Computed values

Calculations on a neutral missing Hf atom (v_Hf) in Y2HfZrN4 (P2/m, #10) (64-atom supercell, referenced to the pure elements) with r²SCAN+SOC (remark: doubtful: it includes the strain energy of another functional's geometry) yield an energy of formation of 3.63 eV.
With DFT-HSE06, we obtain for Ba4SbBr5 (C2/m, #12) a volume of 41.1 Å³ per atom.
Calculations on In2Ga4Te3SSe2 (Cm) with PET-OMat-S+D3(BJ) (machine-learned potential) yield an enthalpy of formation of -0.40 eV/atom.
Calculations on a substitutional Mo impurity at the Ta site (Mo_Ta) (site 2 of 3) in TiTa5C3 (R3, #146) (1 in every 20 substituted) with DFT-r2SCAN yield a density of states N(E) averaged over approximately EF ± 0.4 eV of 0.379 states/eV per atom.
Calculations on TiNb3Al12 (Im-3m, #229) with DFT-r2SCAN yield a density of states N(E) averaged over approximately EF ± 0.4 eV of 0.503 states/eV per atom and an enthalpy of mixing ΔH_mix from the Pm-3m end members TiAl3 and NbAl3 of 0.111 meV atom⁻¹.
With HISS, we obtain for the (10-11) face of Ga2Al3 (R-3m, #166) (film thickness 10.0 Å) a density of states N(E) averaged over approximately EF ± 0.2 eV of 0.341 states/eV per atom.
With PBEsol+DMFT, we obtain for a neutral Mn vacancy (site 2 of 2) in CrMn3S6 (R-3) (30-atom cell) a largest long-lived d-shell local moment in the paramagnetic state of 2.680 μB and a maximum instantaneous local moment of a d shell of 3.037 μB.
Calculations on a neutral missing Tl atom (v_Tl) in CaTl2Br4 (P-1, #2) (35-atom supercell, referenced to the pure elements) with vdW-DF3-opt2 (remark: doubtful: it includes the strain energy of another functional's geometry) yield an energy of formation of 2.42 eV.